| compound | case | theory | remark | equilibrium charge state for E_F = E_VBM of 4H-SiC [e] | most stable charge state when E_F lies at the CBM of 4H-SiC [e] |
|---|---|---|---|---|---|
| C interstitial (C_i) near the interface, nitrided SiO2 on 4H-SiC polar faces | 1.2 Å into the amorphous SiO2 from interface 1, the Si face, (0001), of 4H-SiC against nitrided SiO2, bonded to 1 C + 1 H at charge +2, bonded to 1 C + 1 H + 2 Si at charge -2 | r²SCAN | one site in one model; shallow levels aren't counted; the defect moves or rebonds away from this site | 2 | 0.00 |